Calculated properties

Crystal	Space group	Case	Functional	Remark	Formation energy [eV/atom]	observed
Ga<sub>2</sub>GeSiO<sub>7</sub>	Cm, No. 8	-	r²SCAN	doubtful: it includes the strain energy of another functional's geometry	-2.23	-
ZnMnO<sub>2</sub>	P3m1, No. 156	ferromagnetically ordered	GGA-PBEsol	-	-1.34	-
Ti2N2O	Cc	-	MACE-MPA-0 (machine-learned potential)	-	-1.92	-
rutile zinc(II) fluoride	P4<sub>2</sub>/mnm, No. 136	-	GGA-PBE	doubtful: it includes the strain energy of another functional's geometry	-2.27	formation enthalpy = -764.4 kJ/mol, or -2.641 eV/atom (298 K, fluorine bomb calorimetry)
AlCuPt<sub>2</sub>	P4/mmm, No. 123	-	GGA-PBE	-	-0.68	-
In2GaAlO6	R3	-	LDA	doubtful: it includes the strain energy of another functional's geometry	-2.24	-
Ga<sub>3</sub>In<sub>2</sub>As<sub>5</sub>	R3m, No. 160	-	GGA-PBE	-	-0.28	-
Ge4SSeTe2	P1	-	rev-vdW-DF2	-	-0.17	-
Pt<sub>2</sub>SSe<sub>3</sub>	Cm, No. 8	-	r²SCAN	doubtful: it includes the strain energy of another functional's geometry	-0.43	-
Ni<sub>5</sub>IrFe<sub>2</sub>	I4/mmm, No. 139	-	optB88-vdW	doubtful: it includes the strain energy of another functional's geometry	-0.08	-
TiMg<sub>2</sub>SiO<sub>6</sub>	R3, No. 146	-	LDA	doubtful: it includes the strain energy of another functional's geometry	-3.17	-
Ti<sub>6</sub>TaNbSi<sub>8</sub>	Pmm2, No. 25	-	GGA-PBEsol	-	-0.56	-